DFT results

* CHOH* on PhEt-covered Mo(110) (1.7 PhEt nm⁻²), 1.75 nm² cell, PhEt: ethylbenzene: optB88-vdW//rev-vdW-DF2 (remark: the same calculation in rev-vdW-DF2 missed its lab check on clean surfaces; the search may have missed a lower arrangement of the layer) ΔEf (vs. CH₄(g), H₂O(g), H₂(g)) 1.08 eV
* Ru(dmpd) adsorbed on Ru(0001), dmpd: 2,4-dimethylpentadienyl: RPBE//rev-vdW-DF2 (remark: the same calculation in rev-vdW-DF2 missed its lab check) energy of formation from Ru(s), CH₄(g) and H₂(g) 8.16 eV
* O-site Cl dopant in a-InGaZnO₄ (3 K/ps quench), parent site O, CN = 3: Zn 1.99 Å, In 2.03 Å, In 2.05 Å, Fermi level: CBM, references: ½Cl₂, ½O₂: r2SCAN (remark: a learned potential made the glass; not checked against measurements; one site in one model; in a larger cell the conduction band may take its electrons; includes a lasting rearrangement of the glass) defect formation energy, q = -1 2.75 eV